Calculated properties

Q: What does r²SCAN+rVV10 give for C<sub>5</sub>H<sub>11</sub>NO<sub>2</sub>S in No. 15?
A: The mean C Bader volume is 7.8 Å3, the mean H Bader volume is 5.3 Å3, the mean O Bader volume is 17.0 Å3, the mean N Bader volume is 12.5 Å3 and the mean S Bader volume is 28.3 Å3.

Q: What does r²SCAN give for ZrTiCuGa in F-43m?
A: The mean Zr Bader volume is 15.4 Å3, the mean Ti Bader volume is 12.4 Å3, the mean Cu Bader volume is 17.6 Å3 and the mean Ga Bader volume is 21.0 Å3.

Task: estimate the r²SCAN result for Ce2Al3Ge4 in Cmce.
Answer: mean Ce Bader volume 21.1 Å3, mean Al Bader volume 10.2 Å3 and mean Ge Bader volume 27.2 Å3

Task: estimate the r²SCAN result for Sr<sub>2</sub>MgZn<sub>2</sub> in No. 15.
Answer: mean Sr Bader volume 23.2 Å3, mean Mg Bader volume 21.5 Å3 and mean Zn Bader volume 38.6 Å3

Task: estimate the r²SCAN+rVV10 result for Ca<sub>2</sub>SbAt in No. 166.
Answer: mean Ca Bader volume 15.9 Å3, mean Sb Bader volume 53.7 Å3 and mean At Bader volume 56.1 Å3

Q: What does r²SCAN give for Sr<sub>3</sub>YIrO<sub>6</sub> in No. 167?
A: The mean Sr Bader volume is 16.2 Å3, the mean Y Bader volume is 13.0 Å3, the mean Ir Bader volume is 12.9 Å3 and the mean O Bader volume is 13.8 Å3.

Task: estimate the r²SCAN result for Na<sub>4</sub>MnGe<sub>2</sub>Se<sub>6</sub> in No. 5.
Answer: mean Na Bader volume 9.9 Å3, mean Mn Bader volume 13.5 Å3, mean Ge Bader volume 16.3 Å3 and mean Se Bader volume 38.1 Å3

Task: estimate the r²SCAN+U result for Ca<sub>2</sub>FeCrO<sub>5</sub> in No. 62.
Answer: mean Ca Bader volume 11.5 Å3, mean Fe Bader volume 10.0 Å3, mean Cr Bader volume 7.5 Å3 and mean O Bader volume 13.8 Å3

Q: What does r²SCAN give for K2Li2CeS4 in C2/m?
A: The mean K Bader volume is 22.1 Å3, the mean Li Bader volume is 3.5 Å3, the mean Ce Bader volume is 18.5 Å3 and the mean S Bader volume is 35.6 Å3.

Task: estimate the r²SCAN result for Ir<sub>2</sub>AuZn<sub>4</sub> in No. 65.
Answer: mean Ir Bader volume 19.6 Å3, mean Au Bader volume 19.2 Å3 and mean Zn Bader volume 12.2 Å3

Q: What does r²SCAN give for BaRhAl in No. 62?
A: The mean Ba Bader volume is 28.2 Å3, the mean Rh Bader volume is 35.3 Å3 and the mean Al Bader volume is 13.9 Å3.

Task: estimate the r²SCAN result for MnNi<sub>2</sub>Rh in No. 123.
Answer: mean Mn Bader volume 10.0 Å3, mean Ni Bader volume 11.4 Å3 and mean Rh Bader volume 15.6 Å3